Simulation summary

Calculations on Li3Al2Bi2 [C2/m, no. 12] (+1% equibiaxial strain in (010)) with SevenNet-l3i5 (machine-learned potential) (remark: doubtful: it relaxed to a cell whose proportions differ from the given one's by over 8%) yield a strain energy E_s of 0.978 meV/atom and an average in-plane stress (tensile positive) of 0.625 GPa.